DFT (PBEsol) gives the point defect v_Ni[0] in NiRu2W (space group P4/mmm, tetragonal) (vs. pure elements, 32 atoms/cell) a formation enthalpy of 3.2 eV.
BEEF-vdW gives CrCuBaTe3 (space group P2_1/m, monoclinic) a maximum site-projected spin moment of 3.176 μB.
DFT (PBEsol) gives Cs3K2AgSb2 (space group R-3m) (remark: without LO-TO splitting) a maximum zone-center phonon frequency (no LO-TO splitting) of 183 cm-1.
HSE06 hybrid DFT gives Au3Pd2CuCa6 (space group Cmmm, orthorhombic) a longitudinal wave velocity of the polycrystalline aggregate of 3.455 km s⁻¹, an aggregate shear-wave velocity VS of 1.856 km s⁻¹ and a Debye temperature from elastic constants of 215.5 K.